DFT results

tetragonal Ti₅AlPb₂(101) slab (space group I4/mcm), 11.6-Å-thick slab | HSE06 (remark: doubtful: it includes the strain energy of another functional's geometry) | E_surf 1.6 J m-2
monoclinic Y₄SbAsSe₂ (space group P2/m), Sn dopant on a Sb site (SnSb), 1 of 4 replaced | MACE-MPA-0 (machine-learned potential) | substitution energy E_sub 0.8 eV
orthorhombic NiSeO₃(100) slab (space group Pnma), 11.7-Å-thick slab | r2SCAN (remark: not the ground state) | net magnetic moment μ 0.4 Bohr magnetons per atom
monoclinic W₂N₃ (space group Cm), neutral interstitial W (Wᵢ), supercell of 30 atoms | r2SCAN | largest displacement magnitude among host-lattice atoms 0.173 Å
WC-type NbN (space group P-6m2), Zn substituting for Nb, 25% Zn | MS-PBEl | average DOS within approximately ±0.4 eV of the Fermi level 0.432 states/eV per atom
monoclinic AgInSTe (space group Cc) | MS1 | hole eff. mass (directional harmonic avg.) 0.195 m_e
orthorhombic CsK₂Li₃Se₃O₁₂ (space group Imm2) | SevenNet-0 (machine-learned potential) (remark: doubtful: the cell and its end members may not have kept one structure) | ΔH_mix relative to CsLiSeO₄ (F-43m) and KLiSeO₄ (F-43m) -6.220 meV atom⁻¹
BaSr5N3H3 (space group P31m) | PBEsol | bulk modulus B 40 GPa
tetragonal Fe₄Ge(110) slab (space group I4/m), 4.4-Å-thick slab | r2SCAN (remark: doubtful: it includes the strain energy of another functional's geometry) | E_surf 2.7 J m-2
orthorhombic KLaTi₂O₆ (space group Imm2), Ba dopant on a La site (BaLa), 1 of 4 replaced | HISS | calculated E_LUMO − E_HOMO 0.000 eV
LaTl5Te4 (space group C2/m), (010) surface, 9.2 Å film | PBEsol | E_surf 0.3 J m-2
tetragonal FeAl₂B₂ (space group P4/mbm), Cd dopant on an Al site (CdAl), 1 of 16 replaced | MACE-MPA-0 (machine-learned potential) | substitution energy E_sub 2.8 eV
tetragonal Sc₄AgZn(110) slab (space group P4/mmm), 6.9-Å-thick slab | LDA | electron work function 3.4 eV
orthorhombic In₆P₄SbAs (space group C222) | r2SCAN+rVV10 (remark: doubtful: it includes the strain energy of another functional's geometry) | E_form -0.3 eV atom⁻¹
rhombohedral ScCr₂AlO₆ (space group R3) | r2SCAN | largest single-site spin moment (m_max) 2.592 μ_B
rhombohedral KLiTlSb (space group R3m) | PET-OMAD-S (machine-learned potential) | single-crystal elastic constant C44 7.71 GPa | ν_H 0.268 | longitudinal sound speed in the polycrystalline material 2.563 km s⁻¹ | transverse sound velocity v_t of the polycrystalline aggregate 1.444 km s⁻¹ | θ_D^el 152.0 K
hexagonal Ni₃GeSi(11-20) slab (space group P-6m2), 9.5-Å-thick slab | r2SCAN | average DOS within approximately ±0.2 eV of the Fermi level 0.564 states/eV per atom
tetragonal CoIrSi₄ (space group P4/mmm), neutral interstitial Co (Coᵢ), supercell of 24 atoms | r2SCAN | average DOS within approximately ±0.4 eV of the Fermi level 0.282 states/eV per atom
tetragonal Y₄Ru₃Rh (space group P4/mmm), Ag dopant on a Ru site (AgRu) (site 2 of 3), 1 of 12 replaced | r2SCAN | average DOS within approximately ±0.4 eV of the Fermi level 0.568 states/eV per atom
cubic Hf₃UN₄ (space group Pm-3m) | LDA | average DOS within approximately ±0.4 eV of the Fermi level 0.528 states/eV per atom | G_H 173.1 GPa | modulus of elasticity (Hill average) 433.5 GPa | frequency of the highest optical mode at Γ in the computed cell 522.9 cm-1 | ΔH_mix relative to UN (Fm-3m) and HfN (Fm-3m) -13.03 meV atom⁻¹ | ν_H 0.252
monoclinic In₂AlPSb₂ (space group Pm) | HSE06 | median optical transition energy E_med 3.883 eV
In4GaP2Sb3 (space group P1), neutral P vacancy (next to 4 In), 30-atom cell, from the pure elements | r2SCAN | energy of formation 2.5 eV
cubic TaRhCoZn(110) slab (space group F-43m), 6.4-Å-thick slab | HSE06 | average DOS within approximately ±0.2 eV of the Fermi level 0.389 states/eV per atom | spin polarization around the Fermi energy 12.19 % | largest single-site spin moment (m_max) 1.679 μ_B
RuFeSi (space group Cmcm), (100) surface, 5.7 Å film | r2SCAN (remark: doubtful: it includes the strain energy of another functional's geometry) | E_surf 2.3 J m-2
cubic TiMn₂ (space group Fd-3m), neutral He interstitial (Heᵢ), supercell of 24 atoms | r2SCAN (remark: doubtful) | largest displacement magnitude among host-lattice atoms 0.242 Å
tetragonal CsMg₄P₂As (space group P4/mmm), Te dopant on an As site (TeAs), 1 of 4 replaced | MACE-MPA-0 (machine-learned potential) | substitution energy E_sub 0.6 eV
rhombohedral Co₃GaAl₃ (space group R-3m), neutral vacancy on the Co sublattice (VCo), supercell of 28 atoms | r2SCAN | average DOS within approximately ±0.4 eV of the Fermi level 0.402 states/eV per atom | spin polarization around the Fermi energy 14.97 % | total spin moment per cell 2.666 μ_B | largest single-site spin moment (m_max) 0.493 μ_B
orthorhombic Ti₂Rh₅Si (space group Pbam), neutral Si-on-Rh antisite (SiRh) (next to 6 Rh, 2 Si and 4 Ti), 32-atom supercell, referenced to the pure elements | r2SCAN | energy of formation 1.0 eV
tetragonal WPt₆In (space group P4/mmm), neutral vacancy on the W sublattice (VW), supercell of 32 atoms | PBEsol | average DOS within approximately ±0.4 eV of the Fermi level 0.551 states/eV per atom
tetragonal SnTe₃(100) slab (space group P4/nmm), 4.4-Å-thick slab | PBEsol (remark: doubtful) | electron work function 3.9 eV
B2 ScCo(110) slab, 13.0-Å-thick slab | PBEsol (remark: doubtful) | electron work function 3.9 eV
Al2TaNbO8 (space group Cm), P substituting for O (site 6 of 8), 12.5% P | WC | total spin moment per cell 1 μ_B | largest single-site spin moment (m_max) 0.277 μ_B